Computed values

| compound | symmetry | system | theory | remark | result |
|---|---|---|---|---|---|
| ternary skutterudite Rh2Ge3Se3 | R-3 | (10-11) surface, ending in half a plane of Ge2Se2 over GeSe2, Ge, 4 Rh, Ge, GeSe2, Ge2Se2 and GeSe2, from the bulk band edges | HSE06 | - | conduction band minimum below the vacuum level 4.10 eV |
| Ga(IO3)3 | P63 | hydrogen in an interstitial position, in equilibrium with the host's decomposition products | r2SCAN with HSE06 band edges | - | defect formation enthalpy with the Fermi energy at midgap 0.78 eV |
| CuAlS0.5Se1.5 | I-42d | random alloy | r²SCAN | - | heat of mixing 6.0 meV atom⁻¹; solid-solution interaction parameter W 0.064 eV per shared site; density 4.50 g/cm³; unit-cell volume increase over the Vegard value -0.1 % |
| alpha-quartz GeO2 | P3121 | substitutional gallium impurity at the germanium site | r2SCAN with HSE06 band edges | - | E_ZPL (electron capture, initial charge 0) 3.23 eV; Franck-Condon shift dFC for capture of an electron by a center of charge 0 1.24 eV; mean phonon energy ħω for electron capture at q = 0 59 meV; S (Huang–Rhys, lower bound) for e⁻ capture at q = 0 21.0; classical barrier for nonradiative electron capture in the 0 charge state 0.80 eV; PL peak position for radiative electron capture by the 0 charge state 1.99 eV |
| beta-Zn2P2O7 | - | substitutional sulfur impurity at the oxygen site, Wyckoff position 8j (0.22, 0.15, 0.22) | r2SCAN with HSE06 band edges | further charges may be stable | transition level (2+/0) above Ev 1.42 eV; transition level (2+/0) below Ec 4.51 eV; transition level (0/2-) above Ev 4.95 eV; transition level (0/2-) below Ec 0.98 eV |
| beta-Si3N4 | - | hydrogen in an interstitial position | HSE06 | - | metastable donor level (+/0) above Ev 3.96 eV; metastable donor level (+/0) below Ec 1.82 eV; metastable acceptor level (0/-) above Ev 2.70 eV; metastable acceptor level (0/-) below Ec 3.08 eV |
| Pr2Tl | Pmmn | (001) surface, ending in PrTl over PrTl | r²SCAN | - | work function 3.32 eV |
| orthorhombic MnAl6(001) | - | a half layer of Al termination above Al | r²SCAN | - | perpendicular relaxation of the outermost aluminum atoms away from the slab's central plane -0.19 angstrom |
| In0.622Al0.378As | F-43m | random-alloy phase | r2SCAN+rVV10 | - | mean separation between nearest-neighbor indium and arsenic atoms 2.62 angstrom; mean separation between nearest-neighbor aluminum and arsenic atoms 2.47 angstrom |
| La5V3O7Se6(001) | Pmmn | Se termination above 2 La | r²SCAN | - | surface energy per unit area 0.61 J/m2 |
| ZB InAs | - | self-trapped hole (STH) | r2SCAN+rVV10 | no self-trapped carrier was found | self-trapping energy EST 0.00 eV |
| Ga4Sb3As(210) | P-43m | Ga termination above SbAs, from the bulk band edges | HSE06 | - | E_vac − E_VBM 4.69 eV |